Computed values

Formula & Symmetry & System & Method & Remark & Result \\
\hline
Zn4SeS3 & P-43m & Ba on Zn's site, an ordered alloy & HSE06 & a further charge may be stable & only thermodynamically stable charge state 0.00 e \\
bimolecular gas-phase abstraction step CH$_3$ + SiH(CH$_3$)$_3$ → CH$_4$ + Si(CH$_3$)$_3$ & - & - & CCSD(T)//ωB97X-D3(BJ) & the same calculation in ωB97M-V missed its lab check on activation energies & ΔH‡(298 K) relative to separated reactants on the doublet surface 40.5 kJ/mol \\
SiO2 on Si(110) & - & O atom (bonded to 2 Si at 1.60 to 1.65 Å with an angle of 159°; 2.9 Å from the defect's centre; 0.4 Å into the amorphous SiO2 from the interface) at interstitial H (charge -1; 1.1 Å into the amorphous SiO2 from the interface) in a stack & PBEsol ΔSCF on HSE06 geometries & atoms' shifts narrowly missed their lab check; one small model of the interface & O 1s core-electron binding energy shift (ΔCEBE), zeroed at the interior average of the amorphous SiO$_2$ film without the defect -1.41 eV; initial-state contribution to the O 1s core-level shift relative to the mean line position inside defect-free amorphous SiO$_2$ -0.37 eV; final-state shift ΔE$_{FS}$(O 1s) vs. the mean line inside a-SiO$_2$ without the defect -1.04 eV \\
non-crystalline InGaZnO$_4$ carrying 6.9 OH per nm² of surface & - & N atom (in C11H24N3Zr; bonded to 2 C and Zr) of reacted ZrCp(NMe2)3 (turned into C11H24N3Zr (with H from the slab, on Ga and O)), θ = 0.86 nm⁻² & r2SCAN ΔSCF on r2SCAN+rVV10 geometries & not checked against measurements; one small patch, and a learned potential made the glass; the surface is metastable, as it has a lower form; other products may be lower & N 1s core-level binding-energy shift relative to N bonded to 2 C and Zr in gaseous ZrCp(NMe2)3, averaged over 3 such atoms 0.58 eV; initial-state part of the N 1s shift (relative to N bonded to 2 C and Zr in gaseous ZrCp(NMe2)3, a mean over 3 such atoms) 1.46 eV; final-state (screening) part of the N 1s shift (relative to N bonded to 2 C and Zr in gaseous ZrCp(NMe2)3, a mean over 3 such atoms) -0.88 eV \\
α-cristobalite SiO$_2$(101) slab bearing 4.9 single silanols (≡Si-OH) per square nanometer of surface & - & band of the umbrella of CH3 bonded to Si (3 modes per cell) at the reacting site after the step O-H* + SiMe3(NMe2) → O-SiMe3* + HNMe2, in-plane cell area of 1.6 nm² & PBEsol & not checked against measurements; the product may have lower forms & IR intensity per cell with the field normal to the surface 20 km/mol \\
reaction AlH(N(CH3)2)2* → AlH(N(CH3)2)* + N(CH3)2* on Al-terminated Ni2Al3(10-11) & - & - & harmonic transition-state theory on RPBE//rev-vdW-DF2 & - & log10(k$_1$/s⁻¹), forward step, T = 200 °C 6.5; log10(k$_1$/s⁻¹), forward step, T = 300 °C 7.8; log10(k$_1$/s⁻¹), forward step, T = 400 °C 8.6; log10(k$_{rev}$/s⁻¹) at 300 °C, per site at unit coverages 6.5; log10 of the reaction probability per incident gas molecule at 300 °C 0.0 \\
gaseous Nb(NtBu)(NEt2) & - & name: (tert-butylimido)(diethylamido)niobium & G0W0@ωB97X-D3(BJ)//ωB97X-D3(BJ) & not checked against measurements; a ground state's spin is unsure & E$_B$ of occupied level 19 (numbered from the HOMO, degenerate levels grouped) 17.1 eV; E$_B$ of occupied level 20 (numbered from the HOMO, degenerate levels grouped) 18.8 eV; E$_B$ of occupied level 21 (numbered from the HOMO, degenerate levels grouped) 20.5 eV; E$_B$ of occupied level 22 (numbered from the HOMO, degenerate levels grouped) 22.0 eV; E$_B$ of occupied level 23 (numbered from the HOMO, degenerate levels grouped) 22.0 eV; E$_B$ of occupied level 24 (numbered from the HOMO, degenerate levels grouped) 22.6 eV \\
pristine monoclinic HfO$_2$($\bar{1}$11) & - & F atom (bonded to Xe, and to Hf of the surface) of intact adsorbed XeF2, θ = 0.76 nm⁻² & r2SCAN on r2SCAN+rVV10 geometries & at best metastable, as a reacted form is lower; less sure, as electrons probably drifted into a level that the hole pulls down & Q$_{Bader}$ of F (final state, incl. core-hole charge) -0.02 e; Bader electrons gained by the adsorbate upon core-hole creation (overestimates the charge transfer) 0.34 \\